DFT-HSE06 gives a substitutional carbon impurity adjacent to a substitutional nitrogen impurity in Ge-I (at the measured lattice, charge -2, spin 1/2, about C1 symmetry, nucleus: Ge with 4 Ge at 2.46 to 2.52 Å, 5.59 Å from the atom with the most spin) (remark: probably depends on the cell's size; the isotropic part lacks core polarization) an isotropic ⁷³Ge hyperfine coupling a of -14.9 MHz and an axial ⁷³Ge hyperfine coupling b (A∥ = a + 2b) of -1.57 MHz.
PBEsol on HSE06 geometries gives W on Ge's site in rutile GeO2 (space group P42/mnm) (charge +1, spin 1/2, about D2h symmetry, nucleus: Ge with 6 O at 1.87 to 1.94 Å, 3.47 Å from the atom with the most spin, mean of 4 alike) (remark: the isotropic part lacks core polarization) an isotropic ⁷³Ge hyperfine coupling a of -14.1 MHz and an axial ⁷³Ge hyperfine coupling b (A∥ = a + 2b) of -0.43 MHz.